First-principles data

With WC, we obtain for Pd4GeSi (P4/mmm) a density of states within about 0.2 eV of the Fermi energy of 0.325 states/eV per atom. With DFT-PBEsol, we obtain for ZrSb2 (P4/nmm) a density of states within about 0.2 eV of the Fermi energy of 0.406 states/eV per atom, a free-carrier plasma energy averaged over all directions of 4.110 eV, an ab-plane unscreened plasma frequency of 4.779 eV, an unscreened plasma frequency along c of 2.235 eV, a direction-averaged ρλ of 18.23 10⁻¹⁶ Ω m² and a basal-plane ρλ of 13.74 10⁻¹⁶ Ω m². With hybrid DFT (HSE06), we obtain for Zr2BiSb (R3m) (-1.5% uniaxial strain along [0001]) a density of states within about 0.2 eV of the Fermi energy of 0.185 states/eV per atom, a mean magnitude of the group velocity on the Fermi surface of 3.217 10⁵ m/s, an E_strain of 1.382 meV/atom and a uniaxial stress (tension positive) of -1.144 GPa. Calculations on SrSi (R-3m) with DFT (LDA) yield a density of states within about 0.2 eV of the Fermi energy of 0.626 states/eV per atom and a mean magnitude of the group velocity on the Fermi surface of 4.785 10⁵ m/s. With WC, we obtain for ScIr2Ga (Fm-3m) (+2% biaxial strain in the (110) plane, other dimensions held) a density of states within about 0.2 eV of the Fermi energy of 0.143 states/eV per atom. With rSCAN, we obtain for ZrTe (P-6m2) a density of states within about 0.2 eV of the Fermi energy of 0.146 states/eV per atom. Calculations on SrCaAuAl (Amm2) with r2SCAN+SOC yield a density of states within about 0.2 eV of the Fermi energy of 0.764 states/eV per atom and a mean magnitude of the group velocity on the Fermi surface of 4.187 10⁵ m/s. Calculations on MgTi2Ta (Cmmm) with DFT-PBEsol yield a density of states within about 0.2 eV of the Fermi energy of 1.179 states/eV per atom, a mean magnitude of the group velocity on the Fermi surface of 2.501 10⁵ m/s, a G_VRH of 38.80 GPa, a polycrystalline Young's modulus (Hill) of 102.7 GPa, a free-carrier plasma energy averaged over all directions of 3.995 eV and a direction-averaged ρλ of 10.62 10⁻¹⁶ Ω m². Calculations on L21 Co2MnGa (-0.8% uniaxial strain along [110]) with optB86b-vdW yield a density of states within about 0.2 eV of the Fermi energy of 0.574 states/eV per atom, a mean magnitude of the group velocity on the Fermi surface of 1.857 10⁵ m/s, a spin polarisation in the vicinity of the Fermi level of 74.60 % and a highest spin magnetic moment among all atomic sites of 2.677 μ_B. As measured, unstrained Co2MnGa (L21, Fm-3m) has an ordered moment of 3 μB (for Mn). With hybrid DFT (HSE06), we obtain for ZrNb2Al2 (P4/mbm) a density of states within about 0.2 eV of the Fermi energy of 0.483 states/eV per atom. With DFT (LDA), we obtain for NbNi4Ga (C2/m) (-2% biaxial strain in the (010) plane) a density of states within about 0.2 eV of the Fermi energy of 0.594 states/eV per atom. With TM, we obtain for AuPd2Zn (I4/mmm) a density of states within about 0.2 eV of the Fermi energy of 0.291 states/eV per atom and a mean magnitude of the group velocity on the Fermi surface of 8.152 10⁵ m/s.